First-principles data

At the r2SCAN on r2SCAN+rVV10 geometries level, an O atom (in C2H5O; bonded to C, and to 3 Ru of the surface) of reacted MeCHO (turned into C2H5O (with H from the slab, on Ru)) on Ru(0001), with a full layer of H in fcc hollows (coverage 0.99 per nm²) (remark: other products may be lower) shows a Bader effective charge of oxygen in the ground state of -1.04 e, a final-state Bader charge of O, including the core-hole charge of -0.70 e and a screening electrons gained by the adsorbate with the core hole (Bader count, which overstates charge transfer) of 0.56.